crystal & system & method & remark & result \\
\hline
4H-silicon carbide & sulfur incorporated on the silicon sublattice, in its lowest form at each charge & HSE06 hybrid DFT & the same atoms are lower as another defect; a charge isn't stable at this strain; not checked against measurements & CTL (+2/+1) referenced to the valence band edge, -2% in-plane biaxial strain on (001) 2.290 eV \\
w-aluminum nitride & complex of carbon incorporated on the nitrogen sublattice and boron incorporated on the aluminum sublattice, in its lowest form at each charge & HSE06 hybrid DFT & it may have changed its form; not checked against measurements & CTL (0/-1) referenced to the valence band edge, -2% in-plane biaxial strain on (001) 2.211 eV \\
A-lanthanum oxide & iron incorporated on the lanthanum sublattice, in its lowest form at each charge & HSE06 hybrid DFT & the supercell may bias an open shell's anisotropy; a charge isn't stable at this strain; not checked against measurements & CTL (+2/+1) referenced to the valence band edge, -2% in-plane biaxial strain on (001) 0.626 eV \\
theta-alumina & fluorine incorporated on the oxygen sublattice, in its lowest form at each charge & HSE06 hybrid DFT & it may have changed its form; not checked against measurements & CTL (+1/-1) referenced to the valence band edge, -2% in-plane biaxial strain on (001) 6.272 eV \\